GaAlCa₂N₂ (I4̄m2, #119) by r2SCAN-L (remark: doubtful: it includes the strain energy of another functional's geometry) → energy relative to the ordered P4mm structure 3.154 meV per atom
Sr2Ag2SeTeF2 (Cmm2) by DFT-HSE06 → energy relative to the ordered P4mm structure 2.141 meV per atom
Sn₄Cu₂NbZr (Cm, #8) by DFT-HSE06 (remark: doubtful: it includes the strain energy of another functional's geometry) → energy relative to the ordered P4mm structure -1.278 meV per atom
SnCdPb₂S₄ (P4/mmm, #123) by WC (remark: doubtful: it includes the strain energy of another functional's geometry) → energy relative to the ordered P4mm structure 7.958 meV per atom